DFT results

[PET-OMat-S (machine-learned potential)] zinc blende GaN (#216), neutral Ga vacancy (V_Ga), 32-atom cell, N-rich: formation energy E_f = 6.20 eV
[DFT-PBE] In2GaAlO6 (R3), neutral In-on-Al antisite, 40-atom cell, from the pure elements: formation energy E_f = 4.11 eV
[DFT-PBEsol] Ti2TaNbC4 (#160), neutral Nb-on-Ti antisite (Nb_Ti) (site 2 of 2), 32-atom cell, from the pure elements: formation energy E_f = 0.56 eV
[MACE-MPA-0 (machine-learned potential)] Ge7SeTe6 (#146), neutral Ge-on-Te antisite (Ge_Te) (site 2 of 2), 28-atom cell, from the pure elements: formation energy E_f = 1.13 eV
[SevenNet-l3i5 (machine-learned potential)] GaAl3B2N6 (#8), neutral Ga-on-Al antisite (Ga_Al) (site 1 of 3), 36-atom cell, from the pure elements: formation energy E_f = 1.86 eV
[vdW-DF-cx] Ge2N2O (#36), neutral interstitial Li atom (Li_i), 30-atom cell, from the pure elements (remark: doubtful: it includes the strain energy of another functional's geometry): formation energy E_f = -1.10 eV
[PW91] ZrS2, neutral Zr vacancy (V_Zr) in a sheet, 36-atom cell, S-rich (remark: doubtful: it includes the strain energy of another functional's geometry): formation energy E_f = 2.18 eV
[PBE+D3(BJ)] HfSnSe4 (#164), neutral interstitial H atom (H_i), 24-atom cell, from the pure elements: formation energy E_f = 0.63 eV
[DFT (LDA)] IrAuAg2 (#25), neutral Ir-on-Au antisite (Ir_Au), 32-atom cell, from the pure elements (remark: doubtful: it includes the strain energy of another functional's geometry): formation energy E_f = 0.58 eV
[DFT-PBEsol] PbSi3C3Sn, neutral Si-on-C antisite (Si_C) (site 2 of 3) in a sheet, 32-atom cell, from the pure elements: formation energy E_f = 2.42 eV
[rev-vdW-DF2] GeSb2Se2Te2 (#160), neutral Sb-on-Se antisite (Sb_Se) (next to 3 Ge), 28-atom cell, from the pure elements: formation energy E_f = 0.73 eV
[DFT-PBEsol] tetragonal GeAs, neutral Ge self-interstitial (Ge_i), 32-atom cell, As-rich (remark: doubtful: it includes the strain energy of another functional's geometry): formation energy E_f = 1.54 eV
[DFT (LDA)] Al6P5N (#157), neutral Al vacancy (V_Al) (site 3 of 3), 36-atom cell, from the pure elements (remark: doubtful: it includes the strain energy of another functional's geometry): formation energy E_f = 4.62 eV
[vdW-DF-cx] Sc3AlN4 (#221), neutral Sc vacancy (V_Sc), 32-atom cell, from the pure elements (remark: doubtful: it includes the strain energy of another functional's geometry): formation energy E_f = 9.70 eV
[PET-OMat-S (machine-learned potential)] Cs2SnBrI5 (#107), neutral Cs vacancy (V_Cs), 36-atom cell, from the pure elements: formation energy E_f = 3.94 eV
[revPBE+D3(BJ)] BAlAs2 (#115), neutral Al-on-B antisite (Al_B), 32-atom cell, from the pure elements (remark: doubtful: it includes the strain energy of another functional's geometry): formation energy E_f = -1.74 eV
[PET-OMat-S (machine-learned potential)] BN (#36), neutral B vacancy (V_B), under +1% of biaxial strain in the (11-20) plane, 32-atom cell, N-rich: formation energy E_f = 5.61 eV
[AM05] 2H-CuGaO2 (P63/mmc), neutral Ga vacancy, 32-atom cell, from the pure elements (remark: doubtful: it includes the strain energy of another functional's geometry): formation energy E_f = 6.89 eV
[DFT-PBE] rock salt ZnO (#225), neutral O vacancy (V_O), 32-atom cell, O-rich: formation energy E_f = 3.89 eV
[DFT (LDA)] CoNi3Si8 (#47), neutral Co-on-Si antisite (Co_Si) (next to 2 Co, 2 Ni and 6 Si), 24-atom cell, from the pure elements (remark: doubtful: it includes the strain energy of another functional's geometry): formation energy E_f = 1.11 eV
[revPBE] cubic Ag2O, neutral interstitial Li atom (Li_i), 24-atom cell, Ag-rich (remark: doubtful: it includes the strain energy of another functional's geometry): formation energy E_f = -1.11 eV
[DFT-PBEsol] SnSi3Ge4 (#160), neutral Ge vacancy (V_Ge) (site 1 of 4), 32-atom cell, from the pure elements: formation energy E_f = 2.47 eV
[rev-vdW-DF2] Mo2S3Te (#156), neutral Mo-on-Te antisite (Mo_Te), 24-atom cell, from the pure elements: formation energy E_f = 3.51 eV
[PET-OMAD-S (machine-learned potential)] Mo3B2 (#127), neutral Mo vacancy (V_Mo) (12-fold site), 30-atom cell, Mo-rich: formation energy E_f = 1.67 eV